Formula & Space group & Case & Functional & Remark & Result \\
\hline
Cu4ZnCdAl2Te8 & Amm2 & - & r2SCAN-L & doubtful: it includes the strain energy of another functional's geometry & excess enthalpy over a mechanical mixture of I-42m Cu2ZnAlTe4 and I-42m Cu2CdAlTe4 1.965 meV per atom \\
tetragonal Cu2 Mg1 Sn1 Te4 & P-42m, tetragonal & neutral copper vacancy (V_{Cu}), 32-atom supercell & r2SCAN meta-GGA & - & D(E) averaged from about 0.4 eV below to about 0.4 eV above EF 0.399 states/eV per atom \\
monoclinic As1 P2 Se6 Tl1 & P21, monoclinic & - & r2SCAN meta-GGA & - & directional harmonic mean hole mass ⟨1/mh*⟩⁻¹ 1.316 m_e \\
monoclinic Au1 Nb1 S3 & P21/m, monoclinic & 2D sheet, thickness 1 layer & r2SCAN+rVV10 & - & E_vac − E_VBM 5.77 eV \\
monoclinic Co1 Hf1 Nb1 Si2 & C2/m, monoclinic & germanium-for-silicon substitution (Ge_{Si}) (next to 3 Co, 4 Hf, 1 Nb and 1 Si), 1 out of 12 & MS1 & - & D(E) averaged from about 0.4 eV below to about 0.4 eV above EF 0.545 states/eV per atom \\
hexagonal Al1 N2 Si1 Ti4 & P-6m2, hexagonal & neutral nitrogen vacancy (V_{N}), 32-atom supercell & DFT (PBEsol) & - & D(E) averaged from about 0.4 eV below to about 0.4 eV above EF 0.516 states/eV per atom \\
TiTa5Al2C4 & P-3m1 & V substituting for Ta (site 2 of 3), 1 in 20 & r2SCAN meta-GGA & - & unit-cell parameter a 3.079 Å; lattice parameter c 18.97 Å; average distance from the impurity site to the 3 nearest atoms 2.097 Å; volumetric strain based on volume per atom -0.628 % \\
monoclinic Al2 Ga3 In1 Mn6 & Cm, monoclinic & - & r2SCAN meta-GGA & - & D(E) averaged from about 0.4 eV below to about 0.4 eV above EF 0.586 states/eV per atom; spin polarization around the Fermi energy -29.87 %; largest on-site spin moment 3.403 μ_B; excess enthalpy over a mechanical mixture of Cmmm Mn3Ga2Al and Cmmm Mn3In2Al 29.58 meV per atom \\